monoclinic ordered TiSi0.625Ge0.375 in C2/m, #12 (-2% equibiaxial strain in (100)) was studied in GGA-PBE, where its lattice constant a equals 8.968 Å, its lattice constant b equals 7.181 Å, its lattice constant c equals 8.254 Å, its density equals 5.107 g/cm³, its mean distance to the nearest neighbour equals 2.593 Å and its shortest distance from Ti to its first shell of neighbours equals 2.568 Å.